Q: What does PET-OMat-S (machine-learned potential) give for Mg₂NiGa₃ (space group Pmm2)?
A: The lowest q = 0 optical phonon frequency ν_opt (minus sign if imaginary) is 41.95 cm^-1.

Q: What does GFN1-xTB (tight binding) give for ordered In₀.₅Ga₀.₅N (space group I4̄2d) (under biaxial strain of +1% in the (001) plane, other dimensions fixed)?
A: The energy difference ΔE with respect to the unstrained lattice is 1.802 meV/atom and the direction-averaged in-plane stress σ_ip (positive for tension) is 1.887 GPa.